Calculated properties

r²SCAN predicts that Mn2TaSi in Fm-3m has a real relative permittivity (n² − k²) at 633 nm of 28 and an ε_2 at 633 nm of 18.
r2SCAN+rVV10 predicts that the sodium manganese gallium selenide NaMn2GaSe4 in Pmn21 has a calculated smallest valence-to-conduction band separation at the same k-point of 2.55 eV.
r2SCAN+U predicts that BaNiReO6 in C2 has a magnetic transition temperature from mean-field theory (MFT) of 11 K and an asymptotic Curie temperature of 11 K.
r²SCAN predicts that the Mg-Pt-Ga-Al compound MgPt4Ga2Al in R-3m has a real relative permittivity (n² − k²) at 633 nm of -6.5 and an ε_2 at 633 nm of 10.